According to DFT-r2SCAN, Cu4Ni15Nb in P4/mmm, tetragonal has a resistivity times mean free path along worst axis of 24.1 ×10⁻¹⁶ Ω m² and a spin polarisation of current of 27 %.
At the DFT-r2SCAN level, NiLaSi2 in Cmmm, orthorhombic shows a resistivity times mean free path along worst axis of 36.4 ×10⁻¹⁶ Ω m².
At the DFT-r2SCAN level, In3Au2RhY3 in P-62m, hexagonal shows a resistivity times mean free path along worst axis of 34.3 ×10⁻¹⁶ Ω m².
According to DFT-r2SCAN, Al15Cu2Pt3La5 in I4mm, tetragonal has a resistivity times mean free path along worst axis of 37.3 ×10⁻¹⁶ Ω m².
At the DFT-r2SCAN level, Li4GaRhO6 in C2 shows a resistivity times mean free path along worst axis of 162 ×10⁻¹⁶ Ω m² and a spin polarisation of current of -100 %.
At the DFT-r2SCAN level, BiSn6In12 in R-3m, rhombohedral shows a resistivity times mean free path along worst axis of 20.9 ×10⁻¹⁶ Ω m².
At the DFT-r2SCAN level, Al4PtIrBa2 in Amm2, orthorhombic shows a resistivity times mean free path along worst axis of 35.8 ×10⁻¹⁶ Ω m².
According to DFT-r2SCAN, AlGaSr2 in P2_1/m, monoclinic has a resistivity times mean free path along worst axis of 37.1 ×10⁻¹⁶ Ω m².
According to DFT-r2SCAN, Zr3Ge2 in P4/mbm, tetragonal has a resistivity times mean free path along worst axis of 16.5 ×10⁻¹⁶ Ω m².
At the DFT-r2SCAN level, ScYTeS in R3m, rhombohedral shows a resistivity times mean free path along worst axis of 194 ×10⁻¹⁶ Ω m².
At the DFT-r2SCAN level, Ni6Fe5Cr in C2/m, monoclinic shows a resistivity times mean free path along worst axis of 15.3 ×10⁻¹⁶ Ω m² and a spin polarisation of current of 54 %.
At the DFT-r2SCAN level, HfGe in Cmcm shows a resistivity times mean free path along worst axis of 27.0 ×10⁻¹⁶ Ω m².
At the DFT-r2SCAN level, SnZnRh in P4/nmm, tetragonal shows a resistivity times mean free path along worst axis of 12.6 ×10⁻¹⁶ Ω m².
According to DFT-r2SCAN, RuNi2La4 in I-42d, tetragonal has a resistivity times mean free path along worst axis of 90.6 ×10⁻¹⁶ Ω m².
At the DFT-r2SCAN level, Zn2AuPt in Pmm2, orthorhombic shows a resistivity times mean free path along worst axis of 17.3 ×10⁻¹⁶ Ω m².
According to DFT-r2SCAN, SnAg2Pd5 in I4/mmm, tetragonal has a resistivity times mean free path along worst axis of 31.1 ×10⁻¹⁶ Ω m².
According to DFT-r2SCAN, ScMg3Ir8 in P3m1 has a resistivity times mean free path along worst axis of 16.6 ×10⁻¹⁶ Ω m².
At the DFT-r2SCAN level, GaZnIrCa in C2/m, monoclinic shows a resistivity times mean free path along worst axis of 40.9 ×10⁻¹⁶ Ω m².
According to DFT-r2SCAN, ScY5 in P-62m, hexagonal has a resistivity times mean free path along worst axis of 41.0 ×10⁻¹⁶ Ω m² and a spin polarisation of current of -13 %.
At the DFT-r2SCAN level, Sn2Cu4MgSc in P4/mmm, tetragonal shows a resistivity times mean free path along worst axis of 18.2 ×10⁻¹⁶ Ω m².
At the DFT-r2SCAN level, Ti3Co2Ir in P4/mmm shows a resistivity times mean free path along worst axis of 31.8 ×10⁻¹⁶ Ω m² and a spin polarisation of current of 32 %.
At the DFT-r2SCAN level, In5Pd2Ca in Immm, orthorhombic shows a resistivity times mean free path along worst axis of 21.6 ×10⁻¹⁶ Ω m².
At the DFT-r2SCAN level, Y3Mg2Au4 in Amm2 shows a resistivity times mean free path along worst axis of 22.4 ×10⁻¹⁶ Ω m².
According to DFT-r2SCAN, GaAu4Sb in P-1, triclinic has a resistivity times mean free path along worst axis of 12.5 ×10⁻¹⁶ Ω m².